First-principles data

Within r2SCAN, Ba3SiS4O [R3m] is found to have a formation energy from the elements of -2.19 eV atom⁻¹.
YAgO2 [#12] was studied in PBEsol (remark: doubtful: it relaxed to a cell whose proportions differ from the given one's by over 8%), where its formation energy from the elements equals -2.31 eV atom⁻¹.
Within r2SCAN, NiCu2Ag2 [#8] is found to have a formation energy from the elements of 0.19 eV atom⁻¹.
Within HSE06, InGa5Sb6 [P3m1] is found to have a formation energy from the elements of -0.22 eV atom⁻¹.
Within PBEsol, Cs2NaWF6 [#225] is found to have a formation energy from the elements of -2.37 eV atom⁻¹.
KTlH2F4 [#97] was studied in HSE06, where its formation energy from the elements equals -2.06 eV atom⁻¹.
Ta4Ni5Ir3 [#12] was studied in r2SCAN, where its formation energy from the elements equals -0.33 eV atom⁻¹.
Ag4SnBi [#216] was studied in r2SCAN, where its formation energy from the elements equals 0.12 eV atom⁻¹.
Within r2SCAN, VSiSb [#129] is found to have a formation energy from the elements of -0.29 eV atom⁻¹.
Within RPA@r2SCAN, Li2ZnSi [#216] is found to have a formation energy from the elements of -0.27 eV atom⁻¹.
Within HSE06, La2PtAuZn4 [#38] is found to have a formation energy from the elements of -0.67 eV atom⁻¹.
ordered TiSSe0.5Te0.5 [#156] was studied in LDA, where its formation energy from the elements equals -1.19 eV atom⁻¹.